First-principles data

Q: What does ωB97X-D3(BJ) give for the reaction Sn(CH3)4(g) + Si2H6(g) → Sn(SiH3)(CH3)3(g) + SiH3CH3(g)?
A: The interatomic distance R(Sn-Si) of the newly created bond in the first product is 2.54 Å, the MBO(Sn–Si) for the new bond in the first product is 0.88, the Hirshfeld stockholder charge on the first product's tin atom is 0.41 e, the r(Si–C) for the bond formed in the second product is 1.87 Å, the Mayer bond order of the new Si-C bond in the second product is 1.10 and the Hirshfeld charge of the silicon atom in the second product is 0.31 e.